Simulation summary

| Formula | Symmetry | Case | Functional | Remark | Result |
|---|---|---|---|---|---|
| La3Mn2Sb3O14 | R-3m | substitutional indium on the manganese site (8-fold site), 1 in every 4 substituted | PBEsol+DMFT | - | largest lasting moment of a d shell in the paramagnet 4.847 μB; largest instantaneous moment of a d shell 4.863 μB |
| Li3CeBi2 | P-3m1 | - | HSE06 hybrid DFT | doubtful: it includes the strain energy of another functional's geometry | energy of formation -0.98 eV/atom |
| Ta2Nb5 | R-3m | (10-11) surface plane, slab thickness = 7.9 Å | DFT-LDA | - | work function 4.07 eV |
| La2InSi2 | P4/mbm | - | HSE06 hybrid DFT | - | density of states within about 0.4 eV of the Fermi level 0.362 states/eV per atom |